Simulation summary

bare CoSi2(111), ending in a Si-Co-Si trilayer, surface Co atom (bonded to 7 Si, and to Si of the adsorbate; 0.4 Å below the adsorbate-free surface's top heavy atom) beside reacted SiF4 (split into F3Si (on Co) and F (on Si)), coverage 0.91 per nm²; PBEsol ΔSCF on r2SCAN+rVV10 geometries (remark: its lab check passed, but had no case like this; its calibration, in a metal, may not carry over; other products may be lower); core-level Co 2p3/2 binding energy (from the Fermi level, calibrated to one measured line) 778.70 eV
bare Co(0001), surface Co atom (bonded to 9 Co, and to S of the adsorbate; 0.1 Å above the adsorbate-free surface's top heavy atom; one of 2 alike) beside reacted MeSH (split into CH3S (on Co) and H (on Co)), coverage 1.19 per nm²; PBEsol ΔSCF on r2SCAN+rVV10 geometries (remark: its lab check passed, but had no case like this; its calibration, in a metal, may not carry over; other products may be lower; about the mean of a spin-split line); core-level Co 2p3/2 binding energy (from the Fermi level, calibrated to one measured line) 778.21 eV